PBEsol run on SrO2 (Immm) finished: total-energy difference E − E_C2/c = 17.54 meV/atom